DFT results

According to DFT-LDA, O-site S (S_O) (3-fold site) in orthorhombic Rb2H2SeO2Cl4 (Cmc21) (1 in 8) has a substitution energy of 2.02 eV.

According to r²SCAN+D3(BJ)-ATM+SOC, the (110) surface of MnP-type ZrTe (Pnma) (5.0 Å film) has a work function of 3.92 eV.

According to r2SCAN meta-GGA, orthorhombic LiVF4 (Cmmm) has a formation energy of -3.28 eV per atom.

According to BEEF-vdW, tetragonal VCoPt14 (P4/mmm) has a density of states within about 0.4 eV of the Fermi level of 1.259 states/eV per atom, a spin polarisation near the Fermi level of -10.07 % and a largest spin moment on one atom of 2.052 μB.

According to HSE06 hybrid DFT, the (100) surface plane of monoclinic K2CdSbH (P21/m) (14.1 Å film) has a computed band gap of 1.27 eV.

According to MACE-MPA-0 (machine-learned potential), monoclinic PdPtNi2Si2 (P21/m) has a shear modulus (Hill average) of 46.82 GPa, a Young's modulus (Hill average) of 129.4 GPa, a highest zone-centre vibration of the computed cell of 425.3 cm⁻¹, a Poisson's ratio (Hill average) of 0.382, a longitudinal speed of sound in a polycrystal of 4.888 km/s and a transverse speed of sound in a polycrystal of 2.138 km/s.

According to HSE06 hybrid DFT, the (100) surface plane of orthorhombic WAg (Cmme) (7.9 Å film) has a work function of 3.86 eV.

At the DFT (PBEsol) level, N-site Cl (Cl_N) (site 1 of 3) in trigonal HfZrCN (P3m1) (1 in 9) shows a density of states within about 0.4 eV of the Fermi level of 0.257 states/eV per atom.

According to r2SCAN meta-GGA, neutral Ag on the Mo site (Ag_Mo) in a sheet of Ag2MoBr6 (36-atom cell, from the pure elements) has a formation energy of 2.40 eV.

According to r²SCAN+D3(BJ), a neutral Ga-site vacancy (V_Ga) in tetragonal AgGaGeSe4 (I-4) (56-atom cell) has a net spin moment of the cell of 1 μB and a largest spin moment on one atom of 0.266 μB.

At the r2SCAN meta-GGA level, the (11-20) surface plane of rhombohedral Mg2Cd3S4Te (R3m) (8.3 Å film) shows a surface energy of 0.42 J/m².

At the DFT (PBEsol) level, GaAl3N2P2 (P3m1) shows a bulk modulus of 114 GPa.

At the r²SCAN+D3(BJ) level, monoclinic LiYI2Br2 (P2/m) shows a computed band gap of 2.77 eV.

At the r2SCAN meta-GGA level, the (010) surface of Pd2Au3Sn2 (C2/m) (7.0 Å film) (remark: doubtful: it includes the strain energy of another functional's geometry) shows a surface energy of 0.99 J/m².

According to r2SCAN meta-GGA, a neutral Ca-site vacancy (V_Ca) in orthorhombic BaCaZnSe3 (Cmcm) (36-atom cell, from the pure elements) has a formation energy of 7.05 eV.

According to r2SCAN meta-GGA, Ti3C2As (P63/mmc) has a lattice constant a of 3.159 Å and a lattice constant c of 16.92 Å.